{"compound": "BN", "space_group": "No. 216", "system": "defect pair of C substituting for N and Si substituting for B, charge +1, spin 1/2, about C3v symmetry, nucleus: C with 3 B at 1.56 to 1.57 Å and 1 Si at 1.74 Å, part of the defect and with the most spin", "method": "r2SCAN on HSE06 geometries", "remark": "probably depends on the cell's size; in a test radical the isotropic part was over 25% off the all-electron value", "isotropic ¹³C hyperfine coupling a [MHz]": 62.2, "axial ¹³C hyperfine coupling b (A∥ = a + 2b) [MHz]": 20.3}
{"compound": "cubic diamond (C)", "system": "Zn substitutional, charge -1, spin 1/2, about C3v symmetry, nucleus: C with 4 C at 1.49 to 1.56 Å, 1.49 Å from the atom with the most spin, mean of 3 alike", "method": "DD-PBE0 on HSE06 geometries", "isotropic ¹³C hyperfine coupling a [MHz]": -14.7, "axial ¹³C hyperfine coupling b (A∥ = a + 2b) [MHz]": 1.50, "net spin on the atom (in its Voronoi cell) [electrons]": 0.003}
{"compound": "α-Al2O3", "space_group": "R-3c", "system": "C on O's site next to C on O's site, charge +1, spin 1/2, about C1 symmetry, nucleus: C with 1 C at 1.32 Å and 3 Al at 2.04 to 2.10 Å, part of the defect, 1.32 Å from the atom with the most spin", "method": "HSE06", "isotropic ¹³C hyperfine coupling a [MHz]": -6.91, "axial ¹³C hyperfine coupling b (A∥ = a + 2b) [MHz]": 30.3, "net spin on the atom (in its Voronoi cell) [electrons]": 0.281, "net s spin on the atom (in its PAW sphere) [electrons]": 0.004, "net p spin on the atom (in its PAW sphere) [electrons]": 0.139}
{"compound": "4H-SiC", "space_group": "No. 186", "system": "defect pair of vanadium substituting for Si and a C interstitial, 4H polytype, charge +1, spin 1, on the quasi-cubic site of Si, about C3v symmetry, nucleus: C with 4 Si at 1.85 to 1.89 Å, 3.89 Å from the atom with the most spin, mean of 6 alike", "method": "r2SCAN on HSE06 geometries", "remark": "the ground state is unsure; in a test radical the isotropic part was over 25% off the all-electron value", "isotropic ¹³C hyperfine coupling a [MHz]": 4.26, "axial ¹³C hyperfine coupling b (A∥ = a + 2b) [MHz]": 0.82}
{"compound": "β-Si₃N₄", "space_group": "No. 176", "system": "defect pair of C substituting for Si and Ti substituting for Si, charge +1, spin 1/2, about C1 symmetry, nucleus: C with 3 N at 1.36 to 1.39 Å, part of the defect, 2.6 Å from the atom with the most spin", "method": "HSE06", "isotropic ¹³C hyperfine coupling a [MHz]": 0.21, "axial ¹³C hyperfine coupling b (A∥ = a + 2b) [MHz]": 0.85, "net spin on the atom (in its Voronoi cell) [electrons]": -0.001}
{"compound": "monoclinic ZrO2", "space_group": "P21/c", "system": "C on O's site next to C on O's site, charge +1, spin 1/2, on the O site with 3 Zr at a mean 2.09 Å and the O site with 3 Zr at a mean 2.09 Å, about C1 symmetry, nucleus: C with 1 C at 1.29 Å and 3 Zr at 2.24 to 2.69 Å, part of the defect, 1.29 Å from the atom with the most spin", "method": "HSE06", "isotropic ¹³C hyperfine coupling a [MHz]": 6.33, "axial ¹³C hyperfine coupling b (A∥ = a + 2b) [MHz]": 21.7, "net spin on the atom (in its Voronoi cell) [electrons]": 0.238, "net s spin on the atom (in its PAW sphere) [electrons]": 0.004, "net p spin on the atom (in its PAW sphere) [electrons]": 0.103}
{"compound": "alpha-quartz SiO2", "space_group": "P3221", "system": "C on Si's site next to S on O's site, charge +1, spin 1/2, about C1 symmetry, nucleus: C with 3 O at 1.28 Å, part of the defect, 2.71 Å from the atom with the most spin", "method": "DD-PBE0 on HSE06 geometries", "isotropic ¹³C hyperfine coupling a [MHz]": 0.14, "axial ¹³C hyperfine coupling b (A∥ = a + 2b) [MHz]": 0.64, "net spin on the atom (in its Voronoi cell) [electrons]": -0.002}